Simulation summary

crystal & space group & case & functional & remark & result \\
\hline
Co & P6$_{3}$/mmc & decohesion at a (0001) layer of tantalum atoms substituting for cobalt, 4.78 Ta per nm² or 1 per 4 primitive cells of the plane, neutral cell, cut between atomic planes 1.98 Å apart & PBEsol & not checked against measurements & W$_{sep}$(with Ta) − W$_{sep}$(pure) per Ta atom for rigid cleavage 0.09 eV; critical cleavage stress σ$_{c}$ for rigid separation 35.8 GPa; relative change in maximum cleavage stress compared with the pristine crystal -1.3 % \\
4H-SiC & - & P$_\text{Si}$-F$_\text{i}$ complex, 4H polytype, charge +1, spin 1/2, on the quasi-cubic site of Si, about C1 symmetry, nucleus: Si with 4 C at 1.86 to 1.90 Å, 1.9 Å from the atom with the most spin & PBEsol on HSE06 geometries & this charge is never the stable one; the isotropic part lacks core polarization & A$_{iso}$(²⁹Si) 6.15 MHz; anisotropic ²⁹Si hyperfine constant b (A∥ = a + 2b) 0.45 MHz \\
corundum (Al$_{2}$O$_{3}$) & - & Pb$_\text{Al}$, charge 0, spin 1/2, about C3 symmetry, nucleus: Al with 6 O at 1.88 to 1.96 Å, 2.96 Å from the atom with the most spin & HSE06 & - & ²⁷Al quadrupolar coupling constant 2.07 MHz; η 0.00; atomic spin population (Voronoi partitioning) -0.001 electrons \\
Re on Pd's site in amorphous Pd80Si20 & - & mean over sites & r2SCAN & not checked against measurements; a learned potential made the glass; some hops differ from the host atom's; only 1 site gave a value; sites were chosen for an easy hop of the host's atom & binding energy to a neighboring Pd vacancy (positive = attractive) -0.27 eV \\
hydroxylated (101) surface of α-cristobalite SiO$_{2}$, 4.9 OH nm⁻², all single silanols & - & reaction O-Cu(dmap)* + H2O → O-Cu(OH)* + Hdmap (co-reactant's ligand exchange; following O-H* + Cu(dmap)2 → O-Cu(dmap)* + Hdmap; the grafted Cu is bonded to one O and one OH of the surface; dmap = 1-dimethylamino-2-propoxo), 1.63 nm² cell & transition-state theory on HSE06-D3(BJ)//r2SCAN+rVV10 with a CCSD(T) cluster correction & r2SCAN+rVV10 missed its lab check on barriers; the products lie above the transition state; the reference surface relaxed to a lower form & log10 of the rate constant in s⁻¹ from the adsorbed state at 300 °C 4.4; log10 of the rate constant in s⁻¹ from the adsorbed state at 400 °C 5.7 \\
GaAs & - & Be$_\text{Ga}$-O$_\text{As}$ complex, charge 0, C3v symmetry, local vibrational mode: the 3rd highest of 3, shared by the defect's O and Be & r2SCAN & - & harmonic vibrational frequency 314 cm^-1; harmonic wavenumber for a supercell of 64 lattice sites with single-k-point sampling 324 cm^-1; ω$_{harm}$ (¹⁶O→¹⁸O at defect O) 312 cm^-1 \\
HCl-modified (3.4 nm⁻²) reconstructed a-InGaZnO$_{4}$ surface with OH & - & recoil ejection of Cl from the surface, kick along the outward normal to the Cl atom, which has 1 Cl-Zn bond to the surface and is outermost, 1.16 nm² cell at 0 K, one trajectory after a recoil of 5.656 eV & r2SCAN molecular dynamics & the fragment may still share charge with the slab where its flight was stopped; a learned potential made the glass & maximum restoring force F$_{max}$ on Cl 1.81 eV/Å; displacement of Cl along the outward surface normal at the maximum restoring force 1.10 Å; exit angle relative to the surface normal as the chlorine breaks free 32 °; lateral kinetic energy of the Cl atom as it clears the surface 0.41 eV; instantaneous kinetic energy of the substrate atoms as the Cl breaks clear 0.35 eV; greatest atomic displacement in the substrate at the instant the recoiling Cl escapes 0.44 Å \\
gaseous BMe2(dmp) & - & name: (3-dimethylaminopropyl)dimethylborane & binary-encounter-Bethe (BEB) theory on Hartree-Fock orbitals with an ωB97M-V threshold & not checked against measurements & total EI cross section (70 eV) 23.1 Å²; total EI cross section (100 eV) 22.5 Å²; total EI cross section (200 eV) 17.9 Å²; total EI cross section (500 eV) 10.4 Å²; total EI cross section (1000 eV) 6.31 Å² \\
monoclinic HfO2 & P21/c & Ca on Hf's site next to Si on Hf's site, charge -1, spin 1/2, about C1 symmetry, nucleus: Hf with 7 O at 2.02 to 2.33 Å, 3.54 Å from the atom with the most spin & HSE06 & this charge is never the stable one; the isotropic part lacks core polarization & Hf-177 isotropic HFCC -9.70 MHz; axial part (A∥ − A$_{iso}$)/2 of the ¹⁷⁷Hf hyperfine tensor 0.70 MHz \\
2×1-reconstructed silicon (001) surface passivated with hydrogen & - & reaction Si(SiH3)4(g) + H* → Si(SiH3)3* + SiH4(g) (exchange with a surface group; the two bonds swap partners) at a surface Si atom, 2.36 nm² cell & RPBE//r2SCAN+rVV10 & not checked against measurements & ΔE$_{ads}$ of the pre-reaction complex (negative when bound) 0.45 eV; reaction energy from separated reactants to separated products 0.35 eV; ΔE (separated reactants → adsorbed products, before desorption) 0.67 eV; energy of desorption of the volatile reaction product -0.31 eV \\
a 4-layer stack of MoSe2 in AbA BcB CbC BaB stacking & - & sites lettered from the bottom, anions in capitals & optB86b-vdW & not checked against measurements; sensitive to the choice of valence shells & interlayer binding energy E$_{b}$ per interface 25.10 meV/Å² \\
rhombohedral BaTiO3 & R3m & Ta on Ti's site & r2SCAN with HSE06 band edges + a polaron self-interaction correction & such peaks were too low in GaN; this method missed its lab check on levels & vertical emission energy for radiative hole capture by the 0 state 2.94 eV \\
the reaction O2* → 2 O* on Rh(111) precovered with 2.5 Me-amd per nm² & - & 1.57 nm² cell, Me-amd: N,N'-dimethylacetamidinate & rev-vdW-DF2 & this method missed its lab check on clean surfaces' barriers & forward barrier E$_{a}$,fwd, referenced to the adsorbed reactant 0.06 eV; E$_{TS}$ − E(separately adsorbed products) 2.60 eV \\
magnesium- and hafnium-codoped wurtzite AlN, with 16.7% and 16.7% of cation sites occupied, respectively & - & (0001) film at +3% biaxial strain, one quasi-random Al32Mg8Hf8N48 cell, uniform polarization reversal through the layered hexagonal structure & PBEsol & the same calculation in r2SCAN+rVV10 missed its lab check; real films switch at far lower fields & intrinsic coercive field from max. dE/dP along the path, forward switching 8.5 MV/cm; backward-switching intrinsic E$_{c}$, from the steepest gradient of the energy–polarization path 7.9 MV/cm \\
OH/H-terminated AlN(10-10) (one OH per surface Al, one H per surface N) & - & reaction O-H* + ZnEt2 → O-ZnEt* + C2H6 (first ligand exchange), 0.93 nm² cell & rev-vdW-DF2//r2SCAN+rVV10 & r2SCAN+rVV10 missed its lab check on barriers & activation energy E$_{a}$ measured from the adsorbed state 0.69 eV; barrier height measured from the separated reactants 0.00 eV; activation barrier for the reverse reaction, starting from the adsorbed products 1.55 eV; overall activation energy (maximum energy increase from any state to any later state, including desorption) 0.69 eV \\
β-Si$_{3}$N$_{4}$ & - & vanadium replacing Si, charge -1, spin 1, about Cs symmetry, nucleus: Si with 4 N at 1.68 to 1.75 Å, 2.95 Å from the atom with the most spin & r2SCAN on HSE06 geometries & the isotropic part lacks core polarization & A$_{iso}$(²⁹Si) -14.2 MHz; anisotropic ²⁹Si hyperfine constant b (A∥ = a + 2b) -0.76 MHz \\
bare Al(111) & - & Cl atom (bonded to 2 Al of the surface; one of 2 alike) of the adsorbed product of the step WCl4* → WCl3* + Cl* (earlier: WCl5 dissociates at its bond to Cl), coverage 0.91 per nm² & r2SCAN ΔSCF on r2SCAN+rVV10 geometries & not checked against measurements; the product may have lower forms & BE(Cl 2p3/2) + Φ(adsorbate-free surface) − BE(Cl 2p3/2, Cl bonded to H in HCl gas) -4.22 eV; Cl 2p3/2 BE shift, initial-state part (adsorbate-free surface WF added, reference: Cl bonded to H in gas-phase HCl) -0.31 eV; electronic relaxation part of the work-function-corrected chlorine 2p3/2 XPS shift vs. Cl attached to H in HCl vapour (Φ of the adsorbate-free surface added) -3.91 eV \\
reaction Ru(EtCp)(dmpd)* → Ru(cyclo[C(CH2CH3)CCHCHCH])(dmpd)* + H* on Ru(10-15) precovered with 11.8 H per nm² & - & 1.69 nm² cell, dmpd: 2,4-dimethylpentadienyl & rev-vdW-DF2 & this method missed its lab check on clean surfaces' barriers; the barrier may be far too high, as the path may not begin at the reactant's lowest pose & forward barrier E$_{a}$,fwd, referenced to the adsorbed reactant 1.04 eV; saddle-point energy with respect to the gaseous reactant -1.76 eV \\
a-GaZnO (Ga:Zn = 5:1) & - & O atom (bonded to 2 Ga and 1 Zn; to 3 Ga without the defect; 3.93 Å from the defect) at interstitial H (charge -1; as H on metal; nearest metals Zn at 1.7 Å, Ga at 1.7 Å, Zn at 2.5 Å, Ga at 2.9 Å and Ga at 3.1 Å) & r2SCAN & not checked against measurements; a learned potential made the glass; usually not the lowest form at this charge; without the cell's charged background, about 0.2 eV higher per unit of positive charge; with the core hole its sign may differ & ΔE$_{B}$(O 1s, initial state) with respect to the pristine-film O average -0.63 eV; initial-state O 1s core-level shift (CLS) from the same atom's binding energy in the pristine structure -0.32 eV \\
NbAl$_{3}$ & I4/mmm & interstitial Cl diffusion & RPBE on rescaled r2SCAN geometries & not checked against measurements & diffusion barrier in the (001) plane without zero-point correction 0.69 eV; diffusion barrier in the (001) plane with r2SCAN zero-point correction 0.68 eV \\
MgO & - & Na$_\text{Mg}$-Na$_\text{Mg}$ complex, charge 0, spin 1, about D2h symmetry, nucleus: O with 5 Mg at 2.04 to 2.12 Å and 1 Na at 2.19 Å, 3.15 Å from the atom with the most spin, mean of 4 alike & HSE06 & HSE06, which gave the structure, may spread the hole too far & site-projected net spin of p character (PAW sphere) 0.030 electrons \\
rocksalt SrO with 1 Sr replaced by Be in a supercell of 16 formula units & - & stress-free & HSE06 on r2SCAN+rVV10 geometries & not checked against measurements & ΔE vs. 0.937 rocksalt SrO + 0.063 wurtzite BeO 120 meV per formula unit \\
diamond (110) (H-terminated apart from the reacting site) & - & reaction NH3(g) → NH2* + H* (dissociative adsorption) at two bonded surface atoms (bare C and bare C), 1.07 nm² cell & r2SCAN+rVV10 & - & ΔZPE‡ (transition state minus adsorbed state) 0.07 eV; ZPE correction to the apparent activation barrier, measured from the separated reactants 0.11 eV; zero-point correction to E$_{ads}$ before reaction 0.03 eV; change in the product's energy relative to the separated reactants on including ZPE 0.22 eV \\
a-InZnO (In:Zn = 2:1) & - & O atom (bonded to 3 In and 1 Zn; 3.34 Å from the defect) at interstitial H (charge -1; as a hydroxyl; nearest metals In at 2.6 Å, In at 2.8 Å, In at 2.8 Å, In at 2.8 Å and In at 3.2 Å) & r2SCAN & not checked against measurements; a learned potential made the glass; it may ionize in a larger cell; metals trap two of the electrons, and in HSE06 such forms are almost never as stable as charge +1; includes a lasting rearrangement of the glass; without the cell's charged background, about 0.2 eV higher per unit of positive charge; with the core hole its sign may differ & ΔE$_{B}$(O 1s, initial state) with respect to the pristine-film O average 0.27 eV; initial-state O 1s core-level shift (CLS) from the same atom's binding energy in the pristine structure 0.01 eV \\
HfO$_{2}$(-111) (monoclinic, fluorinated surface, 18.3 F/nm²) & - & reaction Hf* + 4 F* + 3 Zn(C2H5)2(g) → Hf vacancy + HfF(C2H5)3(g) + 3 ZnF(C2H5)(g) at a top Hf atom (originally bonded to 6 F; already out on the surface, 6.3 Å from its lattice site), in a rebuilt form of the surface, 1.31 nm² cell & RPBE//r2SCAN+rVV10 & r2SCAN+rVV10 missed its lab check on which materials etch; the surface has many rebuilt forms, and lower ones may exist; the surface is metastable, as it has a lower form & energy change of the overall reaction per etched atom 4.53 eV \\
a-GaZnO (Ga:Zn = 1:5) & - & O atom (neighbours Ga at 1.84 Å (which has 4 O), Ga at 1.88 Å (4 O), Ga at 1.97 Å (3 O); 3.52 Å from the defect) at an O vacancy (charge 0; the missing O was bonded to 1 Ga and 3 Zn; nearest metals Ga at 1.6 Å, Zn at 1.7 Å, Zn at 2.6 Å, Zn at 2.8 Å and Ga at 3.2 Å) & r2SCAN & not checked against measurements; a learned potential made the glass; with the core hole its sign may differ & ΔE$_{B}$(O 1s, initial state) with respect to the pristine-film O average -0.05 eV; initial-state O 1s core-level shift (CLS) from the same atom's binding energy in the pristine structure -0.34 eV \\
TaSi$_{2}$ & P6$_{2}$22 & freestanding 1.75 nm thick membrane with (0001) surface orientation, made, 8 atomic layers, 300 K, current along [10-10] & PBEsol + non-self-consistent spin-orbit coupling on rescaled r2SCAN geometries & not checked against measurements & ballistic conductance per unit width for a Fermi level shift of -0.2 eV 8.46 G₀/nm; ballistic conductance per unit width for a Fermi level shift of -0.1 eV 9.37 G₀/nm; ballistic conductance per unit width for a Fermi level shift of +0.1 eV 9.59 G₀/nm; ballistic conductance per unit width for a Fermi level shift of +0.2 eV 9.32 G₀/nm \\
the reaction Co(PF3)2* → Co(PF3)* + PF3* on Co/Si-terminated CoSi2(110) & - & - & rev-vdW-DF2 & - & cobalt-phosphorus distance in the activated complex (bond being broken) 2.15 Å; rigid-slab imaginary frequency at the first-order saddle point, given as a positive number 79 cm^-1; q$_{Bader}$(ads) at the TS -0.21 e; E$_{ZPE}$(TS) − E$_{ZPE}$(IS) -0.03 eV \\
bare Ir(100) & - & recoil ejection of Ir from the surface, kick along the outward normal to the Ir atom, which has 8 Ir-Ir bonds to the surface and is outermost, 1.18 nm² cell at 0 K, one trajectory after a recoil of 9.032 eV & r2SCAN molecular dynamics & - & elevation of Ir relative to its starting height at an elapsed time of 17.32 fs 0.51 Å; elevation of Ir relative to its starting height at an elapsed time of 37.23 fs 1.04 Å; elevation of Ir relative to its starting height at an elapsed time of 59.12 fs 1.58 Å; elevation of Ir relative to its starting height at an elapsed time of 79.94 fs 2.02 Å; elevation of Ir relative to its starting height at an elapsed time of 109.92 fs 2.55 Å; elevation of Ir relative to its starting height at an elapsed time of 145.58 fs 3.05 Å \\
rutile TiO$_{2}$ & P4$_{2}$/mnm & Co$_\text{Ti}$, net spin 1 μB at charge 0 and 2 μB at charge -1, in a metastable form at charge -1 & DD-r2SCAN & the same atoms are lower as another defect; a lower electronic state was found; depends on the cell's size; such values missed their lab check & Franck–Condon relaxation energy in charge state 0 after a vertical transition from charge state -1 0.97 eV; Huang–Rhys factor S for relaxation in charge state 0 from the geometry of charge state -1 28; effective phonon energy at charge 0, 0/-1 configuration coordinate 28 meV; Franck–Condon relaxation energy in charge state -1 after a vertical transition from charge state 0 1.09 eV; Huang–Rhys factor S for relaxation in charge state -1 from the geometry of charge state 0 30; effective phonon energy at charge -1, 0/-1 configuration coordinate 31 meV \\
a-InGaZnO (In:Ga:Zn = 5:1:6) & - & O atom (bonded to 2 In and 2 Zn; 2.93 Å from the defect) at an O vacancy holding two H (charge 0; as two H on metals; the missing O was bonded to 4 Zn; nearest metals Zn at 1.9 Å, Zn at 1.9 Å, Zn at 1.9 Å, Zn at 2.2 Å and Ga at 3.5 Å) & r2SCAN & not checked against measurements; a learned potential made the glass; with the core hole its sign may differ & ΔE$_{B}$(O 1s, initial state) with respect to the pristine-film O average -0.03 eV; initial-state O 1s core-level shift (CLS) from the same atom's binding energy in the pristine structure -0.19 eV \\
ZrN(100) + 28.6 H/nm² (adsorbed on the bare surface) & - & removal of one surface atom as Zr(g), 0.84 nm² cell & RPBE//r2SCAN+rVV10 & not checked against measurements; a rebuilt layer, which a real surface needn't reach; an upper bound & ΔE$_{removal}$ at the most favorable site found, with any ligands drawn from the surface 8.43 eV \\